DFT results

Ni adatom on Ni/Si-terminated δ-Ni2Si(101), ideal bulk truncation, energetically most favorable termination; r2SCAN meta-GGA (remark: not checked against measurements; may include the magnetism of the slab's underside; uses lower magnetic states in which it wasn't relaxed); hTST prefactor for jumps in the [010] direction 2.9 THz; ν_imag at the saddle point (magnitude), along [010] 1.3 THz